First-principles data

formula  space group  system  method  result
rock salt LaP  No. 225  temperature: 300, doping: 20  r²SCAN  n-type conductivity mass at 300 K and a doping level of 10²⁰ cm⁻³ 0.20 m_0; complexity factor Nv*K* at an electron doping level of 10²⁰ cm⁻³ and T = 300 K 4.0; n-type PF_max (best axis, 300 K, τ = 10 fs) 7.8 μW/(cm K²); hole m*_cond at p = 10²⁰ cm⁻³ and 300 K 0.47 m_0; p-type Nv*K* at 300 K and a carrier density of 10²⁰ cm⁻³ 3.3; doping-optimized p-type power factor along the most favorable axis at 300 K for a 10 fs scattering time 12.3 μW/(cm K²)
Mg5SiSb2  R-3m  temperature: 300, doping: 20  r²SCAN  n-type conductivity mass at 300 K and a doping level of 10²⁰ cm⁻³ 0.26 m_0; complexity factor Nv*K* at an electron doping level of 10²⁰ cm⁻³ and T = 300 K 3.6; n-type PF_max (best axis, 300 K, τ = 10 fs) 8.8 μW/(cm K²); hole m*_cond at p = 10²⁰ cm⁻³ and 300 K 0.49 m_0; p-type Nv*K* at 300 K and a carrier density of 10²⁰ cm⁻³ 1.0; doping-optimized p-type power factor along the most favorable axis at 300 K for a 10 fs scattering time 7.2 μW/(cm K²)
KZn4AsP2  R-3m  temperature: 300, doping: 20  r²SCAN  n-type conductivity mass at 300 K and a doping level of 10²⁰ cm⁻³ 0.33 m_0; complexity factor Nv*K* at an electron doping level of 10²⁰ cm⁻³ and T = 300 K 14.7; n-type PF_max (best axis, 300 K, τ = 10 fs) 48.0 μW/(cm K²); hole m*_cond at p = 10²⁰ cm⁻³ and 300 K 0.70 m_0; p-type Nv*K* at 300 K and a carrier density of 10²⁰ cm⁻³ 1.5; doping-optimized p-type power factor along the most favorable axis at 300 K for a 10 fs scattering time 9.6 μW/(cm K²)
CaHgSn  No. 186  temperature: 300, doping: 20  r²SCAN  n-type conductivity mass at 300 K and a doping level of 10²⁰ cm⁻³ 0.27 m_0; complexity factor Nv*K* at an electron doping level of 10²⁰ cm⁻³ and T = 300 K 12.7; hole m*_cond at p = 10²⁰ cm⁻³ and 300 K 0.23 m_0; p-type Nv*K* at 300 K and a carrier density of 10²⁰ cm⁻³ 2.0; two-signed S(300 K) 0 uV/K